Calculated properties

Q: What does HSE06 at r2SCAN's lattice give for the complex formed by Mg replacing Ga and Mn replacing Ga in GaN (charge -1, Cs symmetry, local vibrational mode: the highest of 4, mainly a stretch of N-Mg, in a phonon gap) (remark: its lab check passed, but had no case like this)?
A: The harmonic wavenumber is 497 cm-1.

Task: estimate the RPBE on r2SCAN geometries result for the recoil ejection of HfCl2 from the surface of amorphous HfO2 with 6.7 OH per nm², then modified (added HCl: 5.0 per nm²) (kick along the outward normal to the group HfCl2 as a whole, which has 4 Hf-O and 1 Hf-Cl bonds to the surface and whose Hf lies 1.85 Å below the highest atom, 1.19 nm² cell at 0 K) (remark: not checked against measurements; a learned potential made the glass).
Answer: frozen-atom removal energy (to take neutral HfCl2 far away with every atom frozen) 13.49 eV

Q: What does PBEsol ΔSCF on r2SCAN+rVV10 geometries give for a surface Ti atom (bonded to 6 O, and to O of the adsorbate; 3.9 Å below the adsorbate-free surface's top heavy atom) beside adsorbed atomic O on hydroxylated anatase TiO2(001) surface (4.7 terminal OH/nm²) (coverage 0.78 per nm²) (remark: the real surface's full reconstruction is left out; a bond of the surface opens; less sure for a transition metal in a compound)?
A: The core-level Ti 2p3/2 binding-energy shift (relative to the substrate's own line) is -0.08 eV.

Task: estimate the RPBE result for an isolated W adatom on Mo(110) with 25% Mg in the top layer (remark: the same calculation in r2SCAN+rVV10 missed its lab check on metal adatoms; the added element's arrangement is assumed).
Answer: adsorption energy from the free atom (negative if bound) -6.248 eV

Task: estimate the transition-state theory on HSE06-D3(BJ)//r2SCAN+rVV10 with a ωB97M-V cluster correction result for the reaction N-H* + Ti(C5Me5)(OMe)3 → N-Ti(C5Me5)(OMe)2* + MeOH (first ligand exchange) on (0001) face of β-Si3N4 bearing 6.0 NH2 and 6.0 NH per 100 Å² (1.50 nm² cell) (remark: r2SCAN+rVV10 missed its lab check on barriers).
Answer: log10 of the rate constant of crossing the barrier in s⁻¹ (from the adsorbed state, 100 °C) -6.4, log10 of the rate constant of crossing the barrier in s⁻¹ (from the adsorbed state, 200 °C) -2.6, log10 of the rate constant of crossing the barrier in s⁻¹ (from the adsorbed state, 300 °C) -0.1 and log10 of the rate constant of crossing the barrier in s⁻¹ (from the adsorbed state, 400 °C) 1.6

Q: What does PBEsol on HSE06 geometries give for the complex formed by La replacing Zr and N replacing O in monoclinic ZrO2 in P2_1/c, No. 14 (charge +1, spin 1/2, on the O site with 3 Zr at a mean 2.09 Å, about C1 symmetry, nucleus: La with 6 O at 2.24 to 2.44 Å and 1 N at 2.94 Å, part of the defect, 2.94 Å from the atom with the most spin) (remark: the isotropic part lacks core polarization)?
A: The isotropic ¹³⁹La hyperfine coupling a is -0.97 MHz and the axial ¹³⁹La hyperfine coupling b (A∥ = a + 2b) is 1.26 MHz.

Task: estimate the HSE06 ΔSCF on r2SCAN geometries result for the complex formed by Ge replacing La and Zr replacing La in A-type La2O3 (charge +2, atom: Zr with 6 O at 2.10 to 2.20 Å, part of the defect) (remark: such values missed their lab check, which had only other elements).
Answer: core-level Zr 3d binding-energy shift (relative to Zr on La's site at charge +1) 0.13 eV

Task: estimate the r2SCAN result for an O atom (bonded to 3 Ga; to 2 Ga and 1 Zn without the defect; 2.47 Å from the defect) at interstitial H (charge -1; as a hydroxyl; nearest metals Ga at 2.4 Å, Ga at 2.5 Å, Ga at 2.9 Å, Ga at 3.0 Å and Ga at 3.2 Å) in amorphous Ga-Zn-O with Ga:Zn = 5:1 (remark: not checked against measurements; a learned potential made the glass; metals trap two of the electrons; includes a lasting rearrangement of the glass; without the cell's charged background, about 0.2 eV higher per unit of positive charge; with the core hole its sign may differ).
Answer: initial-state O 1s binding-energy shift (relative to its element's mean in the defect-free film) 0.06 eV and initial-state O 1s binding-energy shift (relative to the same atom without the defect) 0.06 eV

Q: What does r2SCAN give for H interstitial in 3:1:2 (In:Si:Zn) amorphous In-Si-Zn oxide (charge +1, as a hydroxyl whose O is bonded to In at 2.12 Å, In at 2.15 Å, In at 2.39 Å, with the next O 1.81 Å from H) (remark: a learned potential made the glass; this method's wavenumbers just missed their lab check)?
A: The harmonic O-H stretch wavenumber is 3307 cm-1, the O-H bond length is 0.987 Å and the Bader charge of H is 0.62 e.

Task: estimate the HSE06-D3//r2SCAN+rVV10 result for Si2H6 adsorbed on bare InP(110) (coverage 0.68 per nm², intact) (remark: the same calculation in r2SCAN+rVV10 missed its lab check).
Answer: adsorption energy (negative if bound) -0.81 eV

Task: estimate the r2SCAN with a full core hole result for an O atom (neighbours In at 2.03 Å (which has 5 O), In at 2.13 Å (5 O), In at 2.20 Å (6 O); 2.76 Å from the defect) at an O vacancy (charge +2; the missing O was bonded to 1 In and 1 Ga; nearest metals In at 2.3 Å, Zn at 2.9 Å, Ga at 3.1 Å, In at 3.2 Å and In at 3.3 Å) in amorphous InGaZnO4 quenched at 3 K/ps (remark: such values missed their lab check; a learned potential made the glass; includes a lasting rearrangement of the glass).
Answer: shift of the onset of the O K-edge absorption (relative to the same atom without the defect) -1.34 eV and shift of the centroid of the O K-edge absorption (relative to the same atom without the defect) -0.13 eV

Q: What does DD-r2SCAN give for Ti on Hf's site in HfSiO4 in I41/amd (net spin 0 μB at charge 0 and 1 μB at charge -1) (remark: such values missed their lab check)?
A: The vertical emission energy if radiative (electron capture at charge 0) is 3.35 eV, the vertical photoionization energy (electron release from charge -1) is 5.39 eV, the vertical emission energy if radiative (hole capture at charge -1) is 3.20 eV and the vertical photoionization energy (hole release from charge 0) is 5.23 eV.

Task: estimate the RPBE//rev-vdW-DF2 result for Pt(CO) adsorbed on Si-terminated PtSi(011) (axes b < a < c) with 12.7 Pt per nm² adsorbed beforehand (1.58 nm² cell) (remark: the same calculation in rev-vdW-DF2 missed its lab check on clean surfaces; the surface itself rearranges; the layer rearranges into a lower form than its reference; the layer is metastable).
Answer: formation energy (against Pt(s), CH4(g), H2O(g) and H2(g)) 1.21 eV and change in adsorption energy from the clean surface (positive if weaker) 0.14 eV

Task: estimate the LAK on r2SCAN geometries result for an O atom (bonded to 2 Ga and 2 Zn at 1.88 to 2.15 Å) in amorphous mixed oxide of indium, gallium and zinc in the atomic proportions 1:4:1 (defect-free, quenched sample 7) (remark: such values missed their lab check; a learned potential made the glass).
Answer: quadrupole coupling C_Q of ¹⁷O -1.48 MHz

Q: What does r2SCAN molecular dynamics give for the Si primary knock-on atom (PKA) in Si2N2O (sinoite structure, axes c < b < a, bonded to 3 N and 1 O, 200-atom cell at 0 K, kicked about 3° off the line of one of its bonds, away from that neighbour, 68° from pointing at a bonded neighbour, 81° from the c axis, on a line that passes 1.6 Å from the N atom 0.7 Å ahead)?
A: The farthest excursion of the struck atom (after a recoil of 24.8 eV) is 3.91 Å, the farthest excursion of the struck atom (after a recoil of 29.7 eV) is 4.43 Å, the farthest excursion of the struck atom (after a recoil of 35.7 eV) is 4.87 Å, the farthest excursion of the struck atom (after a recoil of 39.1 eV) is 5.16 Å and the farthest excursion of the struck atom (after a recoil of 42.8 eV) is 6.16 Å.

Task: estimate the rev-vdW-DF2//r2SCAN+rVV10 result for the reaction AlCl3(g) + H* → AlCl2* + HCl(g) (exchange with a surface group; the molecule's Cl atom bonds to the surface group's H atom, and the rest of the molecule stays on the surface) at a surface N atom on H-covered AlN(000-1) (H on three top atoms in four, 1.00 nm² cell) (remark: not checked against measurements).
Answer: reaction energy (from the separated reactants to the separated products) -0.53 eV

Q: What does HSE06 give for the O interstitial near the Al2O3/4H-SiC(0001) interface (5.0 Å into the 4H-SiC from interface 2, the C face, (000-1), of 4H-SiC against Al2O3, bonded to 1 C + 2 Si at charge +2, bonded to 3 Si at charge -2) (remark: one site in one model)?
A: The net spin moment (charge state +2) is 0.00 μB, the length of the O atom's shortest bond, to C (charge state +2) is 1.317 Å and the intrinsic atomic orbital (IAO) charge of the O atom (charge state +2) is -0.49 e.

Task: estimate the PBEsol on r2SCAN geometries result for Na replacing Ta in TaN in P-6m2, No. 187 (remark: not checked against measurements; a structure wasn't relaxed in its final electronic state).
Answer: solution energy (against bulk Na and bulk Ta) 3.98 eV

Q: What does HSE06 on r2SCAN geometries give for an O atom (neighbours Ga at 1.83 Å (which has 4 O), Ga at 1.89 Å (4 O), In at 2.18 Å (4 O); 3.29 Å from the defect) at interstitial H (charge -1; as H on metal; nearest metals In at 1.8 Å, Ga at 2.5 Å, Ga at 2.7 Å, Ga at 2.9 Å and Ga at 3.0 Å) in amorphous In-Ga-O with In:Ga = 1:5 (remark: such values missed their lab check; a learned potential made the glass; usually not the lowest form at this charge)?
A: The quadrupole coupling C_Q of ¹⁷O is 4.96 MHz and the field-gradient asymmetry η is 0.77.

Task: estimate the optB86b-vdW on r2SCAN geometries result for Sb migration by the vacancy mechanism in RuTi in Pm-3m (on Ti's site, paired with a vacancy of Ti) (remark: the same calculation in r2SCAN missed its lab check).
Answer: activation energy of diffusion at a fixed vacancy concentration 2.45 eV

Q: What does r2SCAN give for Cr replacing Ni in Ni3Si in Pm-3m, No. 221 (remark: not checked against measurements)?
A: The solution energy (against bulk Cr and bulk Ni) is 0.72 eV.

Task: estimate the binary-encounter-Bethe (BEB) theory on G0W0 levels//ωB97X-D3(BJ) result for gaseous InMe2(tBu) (name: (tert-butyl)dimethylindium) (remark: this method missed its lab check).
Answer: peak total electron-impact ionization cross section 23.6 Å²

Q: What does LC-ωPBE-D3(BJ)/SMD//B3LYP-D4 give for the HfF3-NH2 + H3PO4 reaction in water (Hf–N cleavage, cluster model of an oxidized Hf nitride surface) (3 further explicit waters, etchant at 1 mol/L, a path on which the metal first binds the new group) (remark: this method missed its lab check; the change with temperature is unreliable; the metal has fewer neighbors than in many solids, so may react far more easily than its film; the metal may hold too few waters; ωB97M-V's barriers on metals are below measured ones)?
A: The log10 of the Eyring rate per bond in s⁻¹ (80 °C, 1 mol/L of etchant) is 4.5 and the log10 of the Eyring rate per bond in s⁻¹ (160 °C, 1 mol/L of etchant) is 5.9.

Task: estimate the r2SCAN ΔSCF on HSE06 geometries result for a Si atom (bonded to 3 O at 1.54 to 1.56 Å; 2.2 Å from the defect's centre; 3.6 Å into the amorphous SiO2 from the interface) at an O vacancy (charge +2; 3.1 Å into the amorphous SiO2 from the interface) in a stack of bilayer of a-ZrO2 on top of a-SiO2 (remark: atoms' shifts narrowly missed their lab check; one small model of the interface; a final state kept from drawing electrons into an empty level; the frozen core made Si's shifts 12% too large in test molecules).
Answer: core-level Si 2p binding-energy shift (relative to the mean line inside the amorphous SiO2 without the defect) 2.07 eV